DFT results

1. freestanding (011)-oriented HfO2 thin film 8 cation layers thick, cut from the ferroelectric orthorhombic Pca2_1 phase, polarization along c, 1 NH2⁻ adsorbed on the positive surface and 1 H⁺ on the negative surface per 37 Å² cell: r2SCAN+rVV10 (remark: not checked against measurements) average bond distance in metal layer 1 counting from the positively polarised surface 2.088 Å, average bond distance in metal layer 2 counting from the positively polarised surface 2.128 Å, average bond distance in metal layer 3 counting from the positively polarised surface 2.134 Å, average bond distance in metal layer 4 counting from the positively polarised surface 2.131 Å, average bond distance in metal layer 5 counting from the positively polarised surface 2.131 Å, average bond distance in metal layer 6 counting from the positively polarised surface 2.129 Å
2. a free-standing (101) film of 5 cation layers cut from tetragonal (P42/nmc) Hf0.5Zr0.5O2, indexed on a 3.6 × 3.6 × 5.2 Å cell, Hf and Zr in alternate planes, with 2 × (O replaced by NH) on each face per 45 Å² cell: r2SCAN+rVV10 (remark: not checked against measurements; sensitive to the arrangement of H) ⟨d_bond⟩ in cation layer 1 from the higher-E_vac face 2.182 Å, ⟨d_bond⟩ in cation layer 2 from the higher-E_vac face 2.156 Å, ⟨d_bond⟩ in cation layer 3 from the higher-E_vac face 2.157 Å, ⟨d_bond⟩ in cation layer 4 from the higher-E_vac face 2.157 Å, ⟨d_bond⟩ in cation layer 5 from the higher-E_vac face 2.184 Å
3. freestanding (101)-oriented ZrO2 thin film 8 cation layers thick, cut from the ferroelectric orthorhombic Pca2_1 phase, bulk P ∥ c, 1×2 cell, 1 × [F⁻(ads) on the +P face, substitutional F_O on the −P face] per 74 Å² cell: r2SCAN+rVV10 (remark: not checked against measurements) average bond distance in metal layer 1 counting from the positively polarised surface 2.098 Å, average bond distance in metal layer 2 counting from the positively polarised surface 2.132 Å, average bond distance in metal layer 3 counting from the positively polarised surface 2.132 Å, average bond distance in metal layer 4 counting from the positively polarised surface 2.137 Å, average bond distance in metal layer 5 counting from the positively polarised surface 2.141 Å, average bond distance in metal layer 6 counting from the positively polarised surface 2.146 Å
4. freestanding (100)-oriented brookite (Pbca) TiO2 film 5 cation layers thick, bare slab, Miller indices for a 9.2 × 5.4 × 5.1 Å cell: r2SCAN+rVV10 (remark: not checked against measurements) ⟨d_bond⟩ in cation layer 1 from the higher-E_vac face 1.862 Å, ⟨d_bond⟩ in cation layer 2 from the higher-E_vac face 1.942 Å, ⟨d_bond⟩ in cation layer 3 from the higher-E_vac face 1.944 Å, ⟨d_bond⟩ in cation layer 4 from the higher-E_vac face 1.940 Å, ⟨d_bond⟩ in cation layer 5 from the higher-E_vac face 1.852 Å